First-principles data

Calculations on a Si dangling bond (backed by three Si, a centre of the Pb family) with Sb in place of the Si near the interface of SiO2/Si(001) interface (model 3) (Si side of interface 1, d = 0.9 Å) with HSE (remark: one site in one model; shallow levels aren't counted) yield a stable charge state throughout the Si band gap of 0.00 e.
Calculations on P on Si's site near the interface of HfO2/SiO2 on Si(001) (top interface SiO2/Si(001), no. 1, 7.2 Å on the Si side) with HSE (remark: one site in one model; shallow levels aren't counted) yield a stable charge state throughout the Si band gap of 1 e.
With r²SCAN, we obtain for an N-vacancy center plus extra Cl in the near-interface region of the Si3N4/Si(001) structure (Si side of interface 1, d = 0.1 Å) (remark: one site in one model; shallow levels aren't counted; the defect moves or rebonds away from this site; includes a wider rearrangement of the stack) a stable charge state throughout the Si band gap of 0.00 e.